DFT results

* diamond cubic elemental silicon, Mn on a lattice site, charge 0, spin 3/2, about C3v symmetry, nucleus: Si with 3 Si at 2.33 to 2.36 Å and 1 Mn at 2.48 Å, 2.48 Å from the atom with the most spin, mean of 3 alike: r²SCAN on HSE06 geometries (remark: may be spin-contaminated; the isotropic part lacks core polarization) ²⁹Si Fermi contact term 43.4 MHz, ²⁹Si anisotropic HFCC A_aniso (A∥ = A_iso + 2A_aniso) 7.36 MHz
* β-trisilicon tetranitride, defect pair of an O substitutional on N and a C substitutional on Si, charge -2, spin 1/2, on the N site with 3 Si at a mean 1.74 Å, about C1 symmetry, nucleus: Si with 1 O at 1.64 Å, 3 N at 1.75 to 2.08 Å and 1 C at 1.95 Å, 1.95 Å from the atom with the most spin: HSE06 (remark: the isotropic part lacks core polarization) ²⁹Si Fermi contact term 36.7 MHz, ²⁹Si anisotropic HFCC A_aniso (A∥ = A_iso + 2A_aniso) 1.63 MHz